Computed values

* AlN(11-20) (clean surface), neutral Be atom on Al's site, slab area 1.07 nm² per cell: r2SCAN+rVV10 (remark: includes a rearrangement of the surface) mean length of the Be atom's bonds to the host (in the top atomic layer) 1.67 Å, mean length of the Be atom's bonds to the host (in the second atomic layer) 1.80 Å, mean length of the Be atom's bonds to the host (in the third atomic layer) 1.83 Å, mean length of the Be atom's bonds to the host (in the fourth atomic layer) 1.72 Å, mean length of the Be atom's bonds to the host (in the fifth atomic layer) 1.72 Å